Calculated properties

Formula, Space group, Case, Functional, Result
Ta8Pt, No. 139, "neutral interstitial H (H_i), 27-site supercell", r²SCAN+SOC, DOS near EF (about ±0.4 eV) 0.742 states/eV per atom
CaRh6As4, P-6m2, -, HSE06 hybrid DFT, DOS near EF (about ±0.4 eV) 0.355 states/eV per atom
2H-NbSe2, No. 194, "neutral Se monovacancy (V_Se), 24-site supercell", DFT-LDA, DOS near EF (about ±0.4 eV) 0.564 states/eV per atom
ordered Hf0.75Zr0.25RhCuZn, No. 23, -, r2SCAN meta-GGA, "DOS near EF (about ±0.4 eV) 0.487 states/eV per atom; energy of mixing ΔE_mix (reference states: HfRhCuZn and ZrRhCuZn, both in space group I-4m2) 0.173 meV/atom"